Calculations on CsK2OCl in P4/mbm (at the lattice parameters of RbK2OCl) with DFT-PBEsol yield a lowest optical phonon at the zone centre (negative if imaginary) of -27.76 cm⁻¹.

Calculations on Ag2ZnGeSe2Te2 in C2 with evGW0@r²SCAN yield a theoretical smallest direct gap of 0.332 eV.